- In0.25Ga0.75N–Al0.8125Ga0.1875N heterointerface on a (0001) GaN substrate: HSE06 + spin-orbit coupling (remark: this method failed a lab check: barrier for holes) valence-band edge of In0.25Ga0.75N above that of Al0.8125Ga0.1875N 0.699 eV
- Ca3Au on amorphous HfO2: r²SCAN (remark: a learned potential made the glass; this method failed a lab check: effective work function on HfO₂) effective gate work function φm,eff 3.27 eV
- Al0.125Ga0.875As0.625Sb0.375–In0.4375Al0.125Ga0.4375As heterointerface on a (001) InP substrate: HSE06 + spin-orbit coupling conduction-band edge of In0.4375Al0.125Ga0.4375As above that of Al0.125Ga0.875As0.625Sb0.375 -0.307 eV, valence-band edge of Al0.125Ga0.875As0.625Sb0.375 above that of In0.4375Al0.125Ga0.4375As 0.335 eV, theoretical Eg(Al0.125Ga0.875As0.625Sb0.375) 0.809 eV, theoretical Eg(In0.4375Al0.125Ga0.4375As) 0.837 eV
- BeZnGa4SnGeP8 (space group P-42m), (102) surface: r²SCAN (remark: may be polar) surface energy σ 0.99 J m-2
- NdCd (110) grown on AlN (11-20): r2SCAN+rVV10 d_min (film–substrate) 2.41 Å, interface dipole -0.236 eV
- SrHfO3 (010) grown on AlGaAs2 (001) [zincblende (100)], lattice match 2: r2SCAN+rVV10 work per unit area to separate the interface into two free surfaces 1.40 J m-2, d_min (film–substrate) 1.87 Å, interface dipole -0.670 eV
- Al (111) grown on Hf (0001): r2SCAN+rVV10 work per unit area to separate the interface into two free surfaces 3.34 J m-2, d_min (film–substrate) 2.72 Å, work function of Al minus that of Hf -0.522 eV
- In0.125Ga0.875As0.6875P0.3125–Al0.25Ga0.75As heterointerface on a (001) GaAs substrate: HSE06 + spin-orbit coupling conduction-band edge of Al0.25Ga0.75As above that of In0.125Ga0.875As0.6875P0.3125 0.149 eV, valence-band edge of In0.125Ga0.875As0.6875P0.3125 above that of Al0.25Ga0.75As 0.0349 eV, theoretical Eg(In0.125Ga0.875As0.6875P0.3125) 1.44 eV, theoretical Eg(Al0.25Ga0.75As) 1.62 eV